DFT results

At the PET-MAD-S 1.6 (machine-learned potential) level, CSi in P3m1, trigonal shows a ΔE<sub>f</sub> of 0.50 eV/atom. As measured, CSi (cubic, beta, F-43m) has a formation enthalpy of -65.3 kJ/mol (298.15 K).
At the SevenNet-l3i5 (machine-learned potential) level, CoFeNi<sub>2</sub> in F-43m, cubic shows a ΔE<sub>f</sub> of 0.02 eV/atom.